With r2SCAN+rVV10, we obtain for a free-standing (101) film of 8 cation layers cut from non-polar orthorhombic (Pbcn) Hf0.5Zr0.5O2 (indexed on a 4.9 × 5.7 × 5.2 Å cell, Hf and Zr in alternate planes, bare) (remark: not checked against measurements; it may have no barrier to the lower form; only metastable) a mean cation Bader charge in cation layer 7 (counted from the face with the higher vacuum level) of 2.66 e and a mean cation Bader charge in cation layer 8 (counted from the face with the higher vacuum level) of 2.59 e.